Task: estimate the r²SCAN+rVV10 result for layered hexagonal GaN co-doped with 16.7 cat% Ca and 16.7 cat% Hf, held flat (stress-free, Ga₃₂Ca₈Hf₈N₄₈ SQS supercell, one configuration).
Answer: mean Bader charge of Ga 1.65 e, mean Bader charge of Ca 1.43 e, mean Bader charge of Hf 2.36 e and mean Bader charge of N -1.73 e

Task: estimate the r²SCAN+rVV10 result for wurtzite GaN containing 37.5 at.% scandium relative to total cations (stress-free, Ga₃₀Sc₁₈N₄₈ SQS supercell, one configuration).
Answer: mean Bader charge of Ga 1.64 e, mean Bader charge of Sc 1.89 e and mean Bader charge of N -1.73 e

Q: What does r²SCAN+rVV10 give for zinc blende GaN with Be on 6.25% of the cation sites and compensating vacancies on 2.08% of the N sites (stress-free, one quasi-random Ga45Be3N47 cell)?
A: The mean Bader charge of Ga is 1.65 e, the mean Bader charge of Be is 1.72 e and the mean Bader charge of N is -1.69 e.

Task: estimate the r²SCAN+rVV10 result for wurtzite GaN containing 4.17 at.% scandium relative to total cations (stress-free, Ga₄₆Sc₂N₄₈ SQS supercell, one configuration).
Answer: mean Bader charge of Ga 1.67 e, mean Bader charge of Sc 1.90 e and mean Bader charge of N -1.67 e

Task: estimate the r²SCAN+rVV10 result for B1-phase Ga₀.₇₅Sc₀.₂₅N with Gd occupying 16.7% of cation sites (stress-free, Ga₂₈Sc₁₂Gd₈N₄₈ SQS supercell, one configuration).
Answer: mean Bader charge of Ga 1.63 e, mean Bader charge of Sc 1.92 e, mean Bader charge of Gd 1.91 e and mean Bader charge of N -1.75 e

Task: estimate the r²SCAN+rVV10 result for vacancy-compensated Ga-doped Pca2₁ Hf₀.₅Zr₀.₅O₂, Ga on 6.25% of cation sites and vacancies on 1.56% of O sites ((111) film, -1% biaxial strain, one Hf₁₅Zr₁₅Ga₂O₆₃ SQS).
Answer: mean Bader charge of Ga 2.01 e, mean Bader charge of Hf 2.73 e, mean Bader charge of Zr 2.69 e and mean Bader charge of O -1.35 e

Task: estimate the r²SCAN+rVV10 result for wurtzite GaN with Zn on 33.3% of the cation sites and Ta on 16.7% of the cation sites (stress-free, one quasi-random Ga24Zn16Ta8N48 cell).
Answer: mean Bader charge of Ga 1.66 e, mean Bader charge of Ta 2.49 e, mean Bader charge of Zn 1.12 e and mean Bader charge of N -1.62 e

Task: estimate the r²SCAN+rVV10 result for wurtzite-structure GaN containing 8.33 at.% calcium and 8.33 at.% germanium relative to total cations (stress-free, Ga₄₀Ca₄Ge₄N₄₈ SQS supercell, one configuration).
Answer: mean Bader charge of Ga 1.66 e, mean Bader charge of Ca 1.45 e, mean Bader charge of Ge 2.05 e and mean Bader charge of N -1.67 e

Q: What does r²SCAN+rVV10 give for orthorhombic antipolar ZrO₂ (space group No. 61, Pbca) containing gallium on 12.5% and niobium on 12.5% of its cation sites (stress-free, Zr₂₄Ga₄Nb₄O₆₄ SQS supercell, one configuration)?
A: The mean Bader charge of Ga is 2.02 e, the mean Bader charge of Zr is 2.69 e, the mean Bader charge of Nb is 2.87 e and the mean Bader charge of O is -1.31 e.

Task: estimate the r²SCAN+rVV10 result for layered hexagonal (held flat) Ga0.75Sc0.25N with Gd on 2.08% of the cation sites (stress-free, one quasi-random Ga35Sc12GdN48 cell).
Answer: mean Bader charge of Ga 1.68 e, mean Bader charge of Sc 1.90 e, mean Bader charge of Gd 1.87 e and mean Bader charge of N -1.74 e

Task: estimate the r²SCAN+rVV10 result for layered hexagonal (held flat) Ga0.75Sc0.25N with Al on 33.3% of the cation sites (stress-free, one quasi-random Ga20Al16Sc12N48 cell).
Answer: mean Bader charge of Ga 1.68 e, mean Bader charge of Al 2.51 e, mean Bader charge of Sc 1.89 e and mean Bader charge of N -2.01 e

Q: What does r²SCAN+rVV10 give for B1-phase GaN with Mg occupying 16.7% and Si occupying 16.7% of cation sites (stress-free, Ga₃₂Mg₈Si₈N₄₈ SQS supercell, one configuration)?
A: The mean Bader charge of Ga is 1.75 e, the mean Bader charge of Si is 3.11 e, the mean Bader charge of Mg is 1.72 e and the mean Bader charge of N is -1.97 e.

Task: estimate the r²SCAN+rVV10 result for layered hexagonal GaN doped with 8.33 cat% Y, held flat (lattice-matched in plane to wurtzite (0001), biaxially strained by -3%, one SQS supercell (Ga₄₄Y₄N₄₈)).
Answer: mean Bader charge of Ga 1.64 e, mean Bader charge of Y 2.04 e and mean Bader charge of N -1.67 e

Task: estimate the r²SCAN+rVV10 result for gallium and fluorine co-doped monoclinic ZrO₂ (P21/c) with cation-site and anion-site dopant fractions of 6.25% and 3.12% respectively (stress-free, Zr₃₀Ga₂O₆₂F₂ SQS supercell, one configuration).
Answer: mean Bader charge of Ga 2.03 e, mean Bader charge of Zr 2.68 e, mean Bader charge of O -1.34 e and mean Bader charge of F -0.80 e

Task: estimate the r²SCAN+rVV10 result for layered hexagonal GaN doped with 8.33 cat% Lu, held flat (lattice-matched in plane to wurtzite (0001), biaxially strained by +1%, one SQS supercell (Ga₄₄Lu₄N₄₈)).
Answer: mean Bader charge of Ga 1.69 e, mean Bader charge of Lu 1.96 e and mean Bader charge of N -1.71 e

Task: estimate the r²SCAN+rVV10 result for wurtzite-structure GaN containing 8.33 at.% magnesium and 8.33 at.% hafnium relative to total cations ((0001) film, +2% biaxial strain, one Ga₄₀Mg₄Hf₄N₄₈ SQS).
Answer: mean Bader charge of Ga 1.65 e, mean Bader charge of Mg 1.70 e, mean Bader charge of Hf 2.35 e and mean Bader charge of N -1.71 e

Task: estimate the r²SCAN+rVV10 result for wurtzite Ga0.75Sc0.25N with La on 2.08% of the cation sites (stress-free, one quasi-random Ga35Sc12LaN48 cell).
Answer: mean Bader charge of Ga 1.64 e, mean Bader charge of Sc 1.89 e, mean Bader charge of La 1.82 e and mean Bader charge of N -1.71 e

Task: estimate the r²SCAN+rVV10 result for HfO₂:Ga (18.8 cat%) in the monoclinic P21/c phase with compensating V_O on 4.69% of sites (stress-free, Hf₂₆Ga₆O₆₁ SQS supercell, one configuration).
Answer: mean Bader charge of Ga 2.00 e, mean Bader charge of Hf 2.71 e and mean Bader charge of O -1.35 e

Task: estimate the r²SCAN+rVV10 result for wurtzite GaN containing 41.7 at.% scandium relative to total cations ((0001) film, +2% biaxial strain, one Ga₂₈Sc₂₀N₄₈ SQS).
Answer: mean Bader charge of Ga 1.63 e, mean Bader charge of Sc 1.90 e and mean Bader charge of N -1.74 e

Task: estimate the r²SCAN+rVV10 result for Hf-doped zinc-blende GaN (6.25% of cation sites) with 2.08% compensating cation vacancies (stress-free, Ga₄₄Hf₃N₄₈ SQS supercell, one configuration).
Answer: mean Bader charge of Ga 1.65 e, mean Bader charge of Hf 2.32 e and mean Bader charge of N -1.66 e

Q: What does r²SCAN+rVV10 give for layered hexagonal (held flat) GaN with La on 33.3% of the cation sites (clamped to the wurtzite phase's (0001) plane at +2% biaxial strain, one quasi-random Ga32La16N48 cell)?
A: The mean Bader charge of Ga is 1.57 e, the mean Bader charge of La is 1.85 e and the mean Bader charge of N is -1.66 e.

Task: estimate the r²SCAN+rVV10 result for layered hexagonal GaN doped with 29.2 cat% Sc, held flat (stress-free, Ga₃₄Sc₁₄N₄₈ SQS supercell, one configuration).
Answer: mean Bader charge of Ga 1.68 e, mean Bader charge of Sc 1.90 e and mean Bader charge of N -1.74 e

Q: What does r²SCAN+rVV10 give for wurtzite GaN with Y on 16.7% of the cation sites ((0001) film at +1% biaxial strain, one quasi-random Ga40Y8N48 cell)?
A: The mean Bader charge of Ga is 1.63 e, the mean Bader charge of Y is 2.00 e and the mean Bader charge of N is -1.70 e.

Q: What does r²SCAN+rVV10 give for zinc blende Ga0.75Sc0.25N with La on 4.17% of the cation sites (stress-free, one quasi-random Ga34Sc12La2N48 cell)?
A: The mean Bader charge of Ga is 1.62 e, the mean Bader charge of Sc is 1.87 e, the mean Bader charge of La is 1.82 e and the mean Bader charge of N is -1.69 e.